Calculated properties

PBEsol gives Pt cluster with 5 atoms on W(110) (unreacted with the surface) (remark: the same calculation in r2SCAN+rVV10 missed its lab check) an energy of the heaped or upright form less the flat-lying form of 2.32 eV.

r²SCAN+rVV10 predicts that silver cluster (n = 5) on a bare GaAs(110) substrate (unreacted with the surface) (remark: this method missed its lab check; the flat form isn't level) has an energy of the heaped or upright form less the flat-lying form of 0.39 eV.

rev-vdW-DF2 predicts that Ru_2 cluster on low-cristobalite SiO2(101) with 4.9 single silanol groups per square nanometre (unreacted with the surface) (remark: the same calculation in r2SCAN+rVV10 missed its lab check; rests on an intact structure that is metastable against reacting with the surface; the flat form isn't level) has an energy of the heaped or upright form less the flat-lying form of -0.02 eV.

rev-vdW-DF2 gives a 2-atom Cu cluster on fluorinated α-Al2O3(0001), with 15.3 bridging F per nm² (unreacted with the surface) (remark: the same calculation in r2SCAN+rVV10 missed its lab check) an energy of the heaped or upright form less the flat-lying form of -0.05 eV.

HSE06+D3(BJ)//r²SCAN+rVV10 predicts that a 4-atom Ta cluster on monolayer MoS2 (unreacted with the surface) (remark: the same calculation in r2SCAN+rVV10 missed its lab check; rests on an intact structure that is metastable against reacting with the surface) has an energy of the heaped or upright form less the flat-lying form of -1.44 eV.

r²SCAN+rVV10 gives Au_2/h-BN monolayer (unreacted with the surface) (remark: this method missed its lab check) an energy of the heaped or upright form less the flat-lying form of -0.64 eV.

PBEsol gives a cluster of 6 Mn atoms on a WSe2 monolayer (unreacted with the surface) (remark: the same calculation in r2SCAN+rVV10 missed its lab check; the flat form isn't level) an energy of the heaped or upright form less the flat-lying form of -0.85 eV.

r²SCAN+rVV10 gives a 5-atom Cu cluster on hydroxylated monoclinic HfO2(-111), with 2.3 terminal OH and 2.3 bridging OH per nm² (unreacted with the surface) (remark: this method missed its lab check; the flat form isn't level) an energy of the heaped or upright form less the flat-lying form of 0.31 eV.

PBEsol gives a 6-atom Cu cluster on monolayer 1T-HfS2 (unreacted with the surface) (remark: the same calculation in r2SCAN+rVV10 missed its lab check; the flat form isn't level) an energy of the heaped or upright form less the flat-lying form of -0.17 eV.

r²SCAN+rVV10 predicts that a 5-atom titanium cluster on the bare (001) face of β-Mo2N (unreacted with the surface) (remark: this method missed its lab check; rests on an intact structure that is metastable against reacting with the surface; the slab's magnetism may be an artefact) has an energy of the heaped or upright form less the flat-lying form of 0.68 eV.

RPBE gives a 4-atom In cluster on Al(111) (unreacted with the surface) (remark: the same calculation in r2SCAN+rVV10 missed its lab check; a larger cell may hold a lower, longer shape) an energy of the heaped or upright form less the flat-lying form of 0.41 eV.

r²SCAN+rVV10 gives a 4-atom iridium cluster on the bare (0001) face of β-Si3N4 (unreacted with the surface) (remark: this method missed its lab check; its magnetic state differs between methods; the surface is metastable, as it has a lower form) an energy of the heaped or upright form less the flat-lying form of 0.01 eV.